Task: estimate the r2SCAN+rVV10 result for polar orthorhombic (Pca21) HfO2 with Al on 6.25% of the cation sites and Ta on 6.25% of the cation sites (stress-free, one quasi-random Hf28Al2Ta2O64 cell, uniform polarization reversal with oxygen crossing the cation planes, through Pbcm).
Answer: transition-state cell volume normalized per cation site 31.86 Å3 and calculated bandgap energy (at the transition state) 4.18 eV

Q: What does r2SCAN+rVV10 give for the reaction YCl* + F* + SiCl4(g) → YCl2* + SiFCl3(g) at a top Y atom (originally bonded to 3 O and 3 F) on fluorinated bixbyite Y2O3(111), with 3.1 F per nm² (1.94 nm² cell) (remark: not checked against measurements; a state may be metastable)?
A: The reaction energy of ligand uptake is -0.48 eV.

Q: What does DFT (r2SCAN) give for interstitial N in HfZrO4 (space group Pc) (polar orthorhombic phase, Hf and Zr in alternate (001) planes, charge -3, on the O site with 2 Zr at 2.04 to 2.16 Å and 1 Hf at 2.13 Å) (remark: such values missed their lab check, which had only other elements; metastable, as the same atoms form a lower defect)?
A: The initial-state ΔE_B(Zr 3d), defective minus perfect crystal, for a single atom 1.8 Å from the defect centre (lower signed value of 2 site types there) is -0.72 eV, the initial-state Zr 3d core-level shift (CLS, binding-energy scale) from pristine bulk for one atom in the shell 1.8 Å from the defect center, higher in value of the shell's 2 site classes is -0.62 eV and the Zr 3d E_B(defective) − E_B(pristine) in the initial-state picture for an atom 3.3 Å from the defect centre is -0.34 eV.

Task: estimate the r2SCAN on rescaled PBEsol geometries result for an isolated [100] nanowire with a diameter of 0.48 nm, made of cobalt (space group Fm-3m) (6 atoms per repeat, 300 K, current along the wire) (remark: not checked against measurements).
Answer: Sharvin conductance 3.62 G₀, ballistic conductance per unit area 1.52 ×10¹⁵ S/m², ballistic conductance per unit area relative to bulk 1.21, ratio of electrical conductivity to that of the bulk for a common constant relaxation time 1.20 and percentage of ballistic conductance carried by majority-spin electrons 54 %

Q: What does ωB97M-V//PBE0-D3(BJ) give for the gas-phase reaction Si3H8 + H2O → SiH2(SiH3)(OH) + SiH4 (remark: not checked against measurements)?
A: The reaction enthalpy ΔH_r at T = 298 K is -75.4 kJ mol⁻¹, the ΔG (298 K, 1 bar) is -73 kJ mol⁻¹, the ΔG (500 K, 1 bar) is -72 kJ mol⁻¹ and the ΔG (700 K, 1 bar) is -72 kJ mol⁻¹.

Task: estimate the LAK on r2SCAN geometries result for an O atom (bonded to 1 In, 1 Ga and 1 Zn; 3.36 Å from the defect) at an O vacancy (charge +2; the missing O was bonded to 2 In and 1 Ga; nearest metals Ga at 2.0 Å, Ga at 2.4 Å, In at 2.4 Å, In at 3.0 Å and Ga at 3.0 Å) in In-Ga-Zn oxide (amorphous, 1:3:2 metal atomic ratio) (remark: such values missed their lab check; a learned potential made the glass; includes a lasting rearrangement of the glass).
Answer: ¹⁷O quadrupolar coupling constant C_Q 5.38 MHz

Q: What does B2GP-PLYP-D3(BJ)//ωB97X-D3(BJ) give for gaseous ZnBrI (name: bromoiodozinc) (remark: not checked against measurements)?
A: The adiabatic IP is 9.81 eV and the adiabatic EA is 1.24 eV.

Q: What does DFT (r2SCAN) give for an excess Cu atom in non-crystalline Nb2O5 (charge +1, mean over cells) (remark: a learned potential made the glass)?
A: The QTAIM charge of Cu at the start of migration is 0.85 e, the initial-state total magnetic moment for migration is 0 μB, the d_NN(Cu) in the initial state of migration is 1.87 angstrom and the elastic strain energy of the glass network at the start of migration is 0.55 eV.

Q: What does DFT (r2SCAN) give for the metal with the most spin at an O vacancy (charge +1) in In-Ga-Zn oxide (amorphous, 5:1:3 metal atomic ratio) (remark: not checked against measurements; a learned potential made the glass; this method's Ga and In couplings were 30 to 70% too small in two measured radicals; the isotropic part lacks core polarization; such forms are almost never the stable ones; most sites may ionize in a larger cell; some sites aren't minima in HSE06; some sites ionize in HSE06)?
A: The isotropic ¹¹⁵In hyperfine coupling (mean over 7 sites where that is In) is 2446 MHz, the isotropic ¹¹⁵In HFCC (minimum over 7 sites with In as that atom) is 796 MHz, the isotropic hyperfine coupling constant (hfcc) of indium-115, maximum for the 7 sites in which that atom is indium is 4007 MHz, the scatter (1σ) of the isotropic ¹¹⁵In hyperfine coupling (over 7 sites where that is In) is 1252 MHz, the isotropic ¹¹⁵In hyperfine coupling (mean over the 4 sites where it's bonded to 4 O) is 2553 MHz and the isotropic ¹¹⁵In hyperfine coupling (mean over the 3 sites where it's bonded to 5 O) is 2303 MHz.

Q: What does r2SCAN+rVV10 give for the reaction HCl(g) → HCl(surface, split or whole) on HfO2 (amorphous, initially bare) after HCl adsorption to a surface coverage of 10.0 per square nanometer (1.20 nm² cell) (remark: not checked against measurements; a rebuilt layer, which a real surface needn't reach; one patch of a glass that a learned potential made)?
A: The integral reaction energy at this coverage, averaged from zero coverage is -1.18 eV and the mean reaction energy between 7.5 nm⁻² and this coverage is -0.62 eV.

Task: estimate the rev-vdW-DF2 result for MoOCl4 adsorbed on the Mo(110) surface (remark: this method missed its lab check; some starts fell apart, so it may be short-lived).
Answer: adsorbate binding energy (negative = attractive) -6.07 eV and ΔE_f [Mo(s), HCl(g), H2O(g), H2(g) reference] -6.87 eV

Task: estimate the r2SCAN+rVV10 result for the clean (110) surface of rutile-phase SnO2 following HCl adsorption to a coverage of 1.6 molecules/nm² (1.29 nm² cell) (remark: from a provisional projection; sensitive to the slab's thickness).
Answer: arithmetic mean of the H-O ICOHP over added H atoms bonded to 1 O -9.12 eV and ICOBI_avg (H–O) for added H with 1 H–O bonds 0.76

Q: What does LAK on r2SCAN geometries give for an O atom (bonded to 1 In, 2 Ga and 1 Zn; 2.93 Å from the defect) at an O vacancy holding two H (charge +2; as one H on metal and a hydroxyl; the missing O was bonded to 2 Ga and 1 Zn; nearest metals Ga at 1.8 Å, Ga at 1.9 Å, Zn at 2.5 Å, Zn at 3.9 Å and Ga at 3.9 Å) in InGaZnO4 with an amorphous structure (remark: such values missed their lab check; a learned potential made the glass)?
A: The ¹⁷O quadrupolar coupling constant C_Q is 2.94 MHz.

Q: What does RPBE on rescaled r2SCAN geometries give for C in an interstitial position in copper dialuminide (space group I4/mcm) (most stable site, C next to 4 Al, C taken from CH4 with release of H2) (remark: not checked against measurements)?
A: The solution energy E_sol excluding zero-point energy is 2.58 eV and the ZPE-corrected solution energy (ZPE from r2SCAN) is 2.04 eV.

Q: What does harmonic transition-state theory on optB88-vdW//rev-vdW-DF2 give for the reaction CH2OH* → CHOH* + H* on Si-terminated C54-TiSi2(111) (remark: the same calculation in rev-vdW-DF2 missed its lab check on barriers)?
A: The log10(k_f/s⁻¹) at 200 °C is 4.5, the log10(k_f/s⁻¹) at 300 °C is 6.0, the log10(k_f/s⁻¹) at 400 °C is 7.1 and the log10 of the reverse rate constant in s⁻¹ at 300 °C, per site at unit coverages is 9.6.

Task: estimate the PBEsol on r2SCAN geometries result for 1/2[1-10](111) slip in aluminum antimonide (space group F-43m) (in the shuffle set) (remark: not checked against measurements).
Answer: γ_usf, relaxed parallel as well as perpendicular to the slip plane 733 mJ/m²

Q: What does r2SCAN+rVV10//rev-vdW-DF2 give for Br2 adsorbed on Si-terminated tetragonal MoSi2(112) (remark: the same calculation in rev-vdW-DF2 missed its lab check on binding energies)?
A: The Gibbs adsorption energy within the harmonic approximation at 200 °C and 10 Pa is -0.45 eV, the Gibbs adsorption energy within the harmonic approximation at 300 °C and 10 Pa is -0.23 eV and the Gibbs adsorption energy within the harmonic approximation at 400 °C and 10 Pa is -0.01 eV.

Task: estimate the r2SCAN + T-matrix and Boltzmann transport result for a substitutional Ti dopant in c-silicon (neutral) (remark: this method missed its lab check; rough, as it's largely extrapolated to long waves).
Answer: κ_lat(300 K) at a defect concentration of 1×10²¹ cm⁻³ 27.6 W m-1 K-1

Task: estimate the PBE0-D4//rev-vdW-DF2 result for solid Sn(C6H12NS2)2(C4H9)2 (C6H12NS2 has SMILES CCCCN(C)C(=S)[S-], C4H9 has SMILES [CH2-]CCC) (molecular crystal, space group C2/c, 2 formula units per primitive cell) (remark: the same calculation in rev-vdW-DF2 missed its lab check on differences between like compounds).
Answer: electronic energy change on sublimation (no vibrational terms) 167.9 kJ mol⁻¹, heat of sublimation at 298 K 165.0 kJ mol⁻¹ and D4 term of the sublimation energy excluding zero-point and thermal effects 178.7 kJ mol⁻¹

Q: What does hybrid DFT (HSE06) give for interstitial H atom in the vicinity of the a-Al2O3/a-In3GaZn2O8 interface (3.2 Å into the amorphous Al2O3 from interface 1, bonded to 1 O at charge +1, bonded to 2 Al + 1 Zn at charge -1) (remark: one site in one model; shallow levels aren't counted)?
A: The charge state stable throughout the band gap of amorphous In3GaZn2O8 is 1 e.

Task: estimate the PBEsol ΔSCF on r2SCAN+rVV10 geometries result for a C atom (bonded to 3 H and C; one of 2 alike) of intact adsorbed AlMe2(OiPr) on Al2O3(0001) (α phase, clean surface) (coverage 0.73 per nm²) (remark: not checked against measurements; at best metastable, as a reacted form is lower).
Answer: C 1s ΔBE relative to C bound to 3 H and C in gas-phase DMAI -0.30 eV

Task: estimate the scalar-relativistic ωB97M-V result for the isolated neutral Al–La diatomic system (lowest electronic state found, spin-unrestricted) (remark: unlike r2SCAN's).
Answer: number of unpaired electrons (n_α − n_β) at r = 0.25 Å 4 and number of unpaired electrons (n_α − n_β) at r = 2.4 Å 0.00

Task: estimate the DFT (r2SCAN) result for fcc Cu Σ9 (221)[1-10] symmetrical tilt grain boundary with Pb impurity (substituting on the most open Cu site, one solute atom per 0.77 nm²) (remark: this method missed its lab check).
Answer: impurity segregation energy with respect to the substitutional position in bulk Cu (negative = attractive) -0.54 eV

Task: estimate the r2SCAN ΔSCF on r2SCAN+rVV10 geometries result for an N atom (bonded to 2 H and N, and to W of the surface; one of 2 alike) of intact adsorbed N2H4 on clean W(110) (coverage 0.88 per nm²) (remark: its lab check passed, but had no case like this).
Answer: N 1s binding energy (referenced to the Fermi level, calibrated to one measured line) 401.26 eV